First-principles data

We ran HSE06 on a palladium-on-magnesium substitution in ordered Mg$_{0.5}$Zn$_{0.5}$O (Pmc2$_1$, #26) (atomically ordered alloy) (remark: less sure for a partly filled d or f shell; the host's gap may be too narrow) and found that its (+2/+1) defect level above the top of the valence band is 0.38 eV, its (+2/+1) defect level below the bottom of the conduction band is 3.48 eV, its (+1/0) defect level above the top of the valence band is 1.61 eV, its (+1/0) defect level below the bottom of the conduction band is 2.26 eV, its (0/-1) defect level above the top of the valence band is 3.13 eV and its (0/-1) defect level below the bottom of the conduction band is 0.74 eV.
When InN:C (P63mc, [C] = 2.0×10²¹ cm⁻³, 6.25% of In sites) (neutral-dopant supercell, cell held at the pristine r2SCAN lattice, mirror-only site symmetry, spin-orbit coupling omitted) is calculated with r2SCAN (remark: the same calculation in HSE06 missed its lab check; the host is distorted throughout the cell; the Fermi level is uncertain), the height of the Fermi level above the valence band top is 1.751 eV and the energy upshift ΔE of the fundamental absorption edge is 1.950 eV.
We ran r²SCAN on HSE06 geometries on a gallium-on-silicon substitution adjacent to a sulfur-on-oxygen substitution in alpha-quartz SiO$_2$ (P3$_2$21, #154) (charge +2, spin 1/2, about C1 symmetry, nucleus: S with 1 O at 1.58 Å and 1 Si at 2.35 Å, part of the defect and with the most spin) (remark: the sign means little, as η is near 1) and found that its ³³S quadrupolar coupling constant C$_Q$ is -36.0 MHz.
When an NbOI2-type monolayer of NbOClI (Cl above, I below) (uniform polarization reversal at fixed lattice, s is the path length over all atoms) is calculated with r²SCAN+rVV10 (remark: not checked against measurements), the energy relative to the start at s = 0.04 Å is 2.3 meV per 8-atom cell, the energy relative to the start at s = 0.07 Å is 7.3 meV per 8-atom cell, the energy relative to the start at s = 0.12 Å is 12.8 meV per 8-atom cell, the energy relative to the start at s = 0.18 Å is 6.7 meV per 8-atom cell and the energy relative to the start at s = 0.23 Å is 4.0 meV per 8-atom cell.